Calculated properties

r²SCAN+rVV10 gives a 4-layer stack of BN in Ab Ca Ac Cb stacking (sites lettered from the bottom, anions in capitals) a lattice parameter fixed to that of the isolated monolayer of 2.498 Å. HSE06 on r²SCAN geometries predicts that an O atom (bonded to 2 Ga and 1 Zn at 1.80 to 1.96 Å) in amorphous multicomponent oxide with In, Ga and Zn cations in a mole ratio of 1:3:2 (defect-free, melt-quenched sample 5) (remark: such values missed their lab check; a learned potential made the glass) has a ¹⁷O quadrupole coupling C_Q (eQV_zz/h) of 5.66 MHz. PBEsol ΔSCF on HSE06 geometries predicts that a Si atom (bonded to 1 O at 1.64 Å, 1 F at 1.66 Å and 2 Si at 2.33 Å; bonded to the added F; 1.3 Å into the Si from the interface) at a regular Si-Si bond with added F (charge +1; 1.2 Å into the Si from the interface) in a stack of nitrided SiO2 on Si(001) (remark: atoms' shifts narrowly missed their lab check; one small model of the interface; the frozen core made Si's shifts 12% too large in test molecules) has a Si 2p BE shift vs. the same atom without the defect of 1.42 eV, a Si 2p binding-energy shift excluding final-state screening, vs. the same atom with no defect of 1.05 eV and a final-state (screening) contribution to the Si 2p binding energy shift relative to the same atom in the defect-free structure of 0.37 eV. ωB97M-V//ωB97X-D3(BJ) gives the reactant complex of the gas-phase ligand exchange Ni(CH2CHCH2)Cp + AlH3 → NiHCp + AlH2(CH2CHCH2) (singlet spin state) (remark: not checked against measurements) a H(298 K) − ΣH(free reactants, 298 K) of -80.0 kJ/mol. ωB97M-V//ωB97X-D3(BJ) gives gas-phase negative ion formation via e⁻ + IF₇ → IF₆⁻ + F (remark: not checked against measurements; unsure, as CCSD(T) disagrees) a thermodynamic energy threshold E_thr at 0 K of -3.69 eV. HSE06 on r²SCAN geometries gives an O atom (neighbours Zn at 1.95 Å (which has 4 O), In at 2.09 Å (5 O), In at 2.11 Å (5 O); 2.64 Å from the defect) at an O vacancy (charge +1; the missing O was bonded to 2 In and 1 Zn; nearest metals In at 1.9 Å, In at 2.0 Å, Zn at 2.1 Å, Zn at 3.4 Å and Zn at 3.4 Å) in a-In-Zn-O (cation ratio In:Zn = 1:1) (remark: not checked against measurements; a learned potential made the glass; it may ionize in a larger cell; this form is never the stable one in HSE06) a ¹⁷O Fermi contact term of -53.7 MHz, a principal value of A(¹⁷O) with the smallest magnitude of -47.0 MHz, an intermediate-magnitude ¹⁷O A-tensor principal component of -47.7 MHz and a largest-magnitude ¹⁷O A-tensor principal component of -66.5 MHz. RPBE//rev-vdW-DF2 predicts that the reaction Ru(CH2CHCHCH2)(PhEt)* → Ru(CH2CHCHCH2)* + PhEt* on Ru(10-11) (PhEt: ethylbenzene) (remark: the barrier may be too low, as DFT didn't follow the whole path; the barrier may be far too high, as the path may not begin at the reactant's lowest pose) has an E_TS − E_IS, with the adsorbed reactant as initial state of 0.44 eV and a transition-state energy relative to the gas-phase reactant of -1.52 eV. r²SCAN ΔSCF on r²SCAN+rVV10 geometries gives a C atom (bonded to 3 H and C; C-C 1.50 Å) of intact adsorbed acetylacetone (enol) on bare Rh(111) (coverage 1.01 per nm²) (remark: not checked against measurements) a core-level C 1s binding-energy shift (relative to C bonded to 3 H and C in gaseous Hacac, 1.49 Å from its heavy neighbour, after adding the adsorbate-free surface's work function) of -1.56 eV, an initial-state part of the C 1s shift (relative to C bonded to 3 H and C in gaseous Hacac, 1.49 Å from its heavy neighbour, after adding the adsorbate-free surface's work function) of 0.88 eV and a final-state (screening) part of the C 1s shift (relative to C bonded to 3 H and C in gaseous Hacac, 1.49 Å from its heavy neighbour, after adding the adsorbate-free surface's work function) of -2.44 eV. ωB97M-V//r²SCAN+rVV10 gives the reaction O-HfCl3* + H2O → O-HfCl2(OH)* + HCl (co-reactant's ligand exchange; following O-H* + HfCl4 → O-HfCl3* + HCl; the grafted Hf is bonded to two O and one OH of the surface) on hydroxylated (-111) surface of monoclinic ZrO₂, bearing 4.5 bridging OH groups per square nanometre (periodic surface cell, 1.33 nm²) (remark: not checked against measurements) a precursor-state adsorption energy before reaction (negative = bound) of -1.39 eV, an E(separated products) − E(separated reactants) of 0.46 eV and an E(separated products, best site found) − E(separated reactants) of 0.07 eV. r²SCAN+rVV10 gives a top Al atom (originally bonded to 3 F and 3 O) carrying 1 NMe2 (the surface has 1 F fewer) on fluorinated α-Al2O3(0001), with 10.2 F per nm² (in a rebuilt form of the surface, 1.37 nm² cell) (remark: the starting site has a lower form; the surface has many rebuilt forms, and lower ones may exist) a Bader partial charge on the aluminum atom of 2.59 e, a total ligand charge from Bader analysis of -0.76 e, a distance the Al atom is displaced outwards of -0.05 Å, a length of the shortest bond between Al and a surface atom of 1.76 Å and a number of bonds anchoring the aluminum atom to the surface that remain of 5. DFT-r2SCAN gives an isolated [111] wire in vacuum, 1.27 nm in diameter, of copper [Fm-3m] (69 atoms per period) a fraction of bulk bonds broken in the ideal cut (bond cutoff 3.03 Å) of 20 % and a fraction of atoms with CN < CN_bulk in the ideal bulk-truncated structure of 61 %. r²SCAN-D4//ωB97X-D3(BJ) gives gaseous Ir(NMe2)⁺ (doublet, cation of: (dimethylamido)iridium) (remark: a ground state's spin is unsure) an E_elec(S = 3/2) − E_elec(S = 1/2) of 0.15 eV.